crystal  system  functional  remark  ¹⁷O quadrupole coupling constant (C_Q) [MHz]
amorphous Ga-Zn oxide (Ga:Zn = 1:5)  O atom (bonded to 4 Zn; to 5 Zn without the defect; 3.25 Å from the defect) at an O vacancy with one H 2.4 Å away (charge -1; as H on metal; the missing O was bonded to 4 Zn; the metals nearest to the vacant site are Zn at 1.6 Å, Zn at 1.6 Å, Zn at 1.8 Å, Zn at 2.3 Å and Zn at 3.2 Å)  HSE06 on r2SCAN geometries  such values missed their lab check; a learned potential made the glass; the structure isn't a minimum in HSE06; it may ionize in a larger cell; metals trap two of the electrons, and in HSE06 such forms are almost never as stable as charge +1; the sign means little, as η is near 1  -2.37
amorphous In-Ga oxide (In:Ga = 1:5)  O atom (bonded to 3 Ga; 3.69 Å from the defect) at an O vacancy holding one H (charge -1; as H on metal; the missing O was bonded to 1 In and 2 Ga; nearest metals Ga at 1.7 Å, In at 1.9 Å, Ga at 2.1 Å, Ga at 3.1 Å and Ga at 3.6 Å)  HSE06 on r2SCAN geometries  such values missed their lab check; a learned potential made the glass; metals trap two of the electrons, and in HSE06 such forms are almost never as stable as charge +1  5.09